Simulation summary

crystal, space group, method, bulk modulus B [GPa], experiment
BiSb7Te3Se3, Cm, PET-OMAD-S+D3(BJ) (machine-learned potential), 48, -
TiZrSrBaO6, F-43m, SevenNet-l3i5 (machine-learned potential), 159, -
ordered WSe1.5Te0.5, Pmn21, PET-OMat-S+D3(BJ) (machine-learned potential), 53, -
Ni2WFe7, Amm2, PET-OMat-S (machine-learned potential), 171, -
Zr4CN3, Pm-3m, r²SCAN, 256, -
In2CO, P3m1, GGA-PBE, 96, -
Mo4Nb3, C2/m, MACE-MPA-0 (machine-learned potential), 263, -
Ga2InScO6, R3, GGA-PBEsol, 181, -
Sc2PBr2Cl, Pmmm, PET-MAD-S 1.6 (machine-learned potential), 63, -
bcc W, -, GGA-PBE, 304, bulk modulus = 312 GPa
In3Al2As5, Imm2, PET-OMAD-S+D3(BJ) (machine-learned potential), 64, -
CdPb4Te5, I4/m, PET-OMAD-S (machine-learned potential), 42, -
MoGeSi, I4mm, MACE-MPA-0 (machine-learned potential), 189, -
Pb3SnCs4F12, Im-3m, SevenNet-0 (machine-learned potential), 40, -
Sn2HfSSe5, Cm, PET-OMat-S+D3(BJ) (machine-learned potential), 36, -
WSn3O8, Immm, GGA-PBEsol, 162, -